First-principles data

compound; symmetry; system; method; result
Cd₅Cu; No. 47; at the lattice parameters of Ag₅Cu; r2SCAN; "⟨d_NN⟩ 2.768 Å; average distance from the Cd site to its 12 nearest neighbors 2.864 Å"
TiVGe2Si2; F222; on the lattice of TiNbGe2Si2; r2SCAN; "⟨d_NN⟩ 2.584 Å; average distance from the V site to its 10 nearest neighbors 2.746 Å"
CuAgZnGeS₄; No. 82; applied [110]–[001] shear of +1.12%; HSE06; "⟨d_NN⟩ 2.303 Å; minimum first-shell distance around Ag 2.516 Å; distance from silver to the furthest atom in its first coordination sphere 2.521 Å"
La₂Au₃Ga; No. 25; at the lattice parameters of Sr₂Au₃Ga; r2SCAN; "⟨d_NN⟩ 2.856 Å; average distance from the La site to its 12 nearest neighbors 3.366 Å"
CsAcTeSe; No. 160; uniaxial ε_[11-20] = +1%, ε_⊥ = 0; r2SCAN; "⟨d_NN⟩ 3.355 Å; minimum first-shell distance around Te 3.349 Å; distance from tellurium to the furthest atom in its first coordination sphere 3.355 Å"
4H-SnS₂; -; applied [1-100]–[0001] shear of +3.38%; r2SCAN+D3(BJ); "⟨d_NN⟩ 2.565 Å; minimum first-shell distance around Sn 2.563 Å; distance from tin to the furthest atom in its first coordination sphere 2.574 Å"
BaInAs; No. 156; at the lattice parameters of BaInSb; r2SCAN; "⟨d_NN⟩ 3.117 Å; average distance from the As site to its 3 nearest neighbors 3.003 Å"
Mg2Pd2Al; Immm; +1.5% uniaxial strain along [001], other dimensions held; r2SCAN; "⟨d_NN⟩ 2.598 Å; minimum first-shell distance around Al 2.462 Å; distance from aluminum to the furthest atom in its first coordination sphere 2.462 Å"
BeTe; No. 216; (110) plane strained biaxially by +2.4%, remaining dimensions unchanged; r2SCAN; "⟨d_NN⟩ 2.479 Å; minimum first-shell distance around Te 2.479 Å; distance from tellurium to the furthest atom in its first coordination sphere 2.504 Å"
Hf₂ZrSSe₅; No. 8; (001) plane strained biaxially by +2%, remaining dimensions unchanged; HSE06+D3; "⟨d_NN⟩ 2.619 Å; minimum first-shell distance around Hf 2.543 Å; distance from hafnium to the furthest atom in its first coordination sphere 2.684 Å"
Ru₆GeSi₂; No. 189; at the lattice parameters of Pd₆GeSi₂; PBEsol; "⟨d_NN⟩ 2.493 Å; mean radius of the first coordination shell around the ruthenium site 2.668 Å"
CaScGe2; Amm2; on the lattice of YScGe2; r2SCAN; "⟨d_NN⟩ 2.719 Å; average distance from the Ca site to its 7 nearest neighbors 2.975 Å"
Zr2Bi; I4/mmm; on the lattice of Ti2Bi; r2SCAN; "⟨d_NN⟩ 2.803 Å; mean radius of the first coordination shell around the zirconium site 2.995 Å"
BaCuAs₂; No. 63; at the lattice parameters of BaPdAs₂; r2SCAN; "⟨d_NN⟩ 2.782 Å; average distance from the Cu site to its 5 nearest neighbors 2.581 Å"
two-layer pseudowollastonite (CaSiO₃); -; (001) plane strained biaxially by +2%, remaining dimensions unchanged; r2SCAN; "⟨d_NN⟩ 1.753 Å; minimum first-shell distance around O 1.591 Å; distance from oxygen to the furthest atom in its first coordination sphere 1.673 Å"
CuAgHgSnS₄; No. 82; (001) plane strained biaxially by +2.25%, remaining dimensions unchanged; r2SCAN; "⟨d_NN⟩ 2.415 Å; minimum first-shell distance around Sn 2.463 Å; distance from tin to the furthest atom in its first coordination sphere 2.463 Å"